DFT results

Q: What does r2SCAN meta-GGA give for a-Sn–W–Mg–O (23.4 at.% Sn, 5.3 at.% W, 4.3 at.% Mg and 67 at.% O) (remark: a learned potential made the glass)?
A: The static dielectric constant is 13.6.

Q: What does r2SCAN meta-GGA give for a-SiNOH (atomic ratio Si:N:O:H = 57:20:7:16, 2.303 g/cm3) (remark: a learned potential made the glass)?
A: The static dielectric constant is 10.7.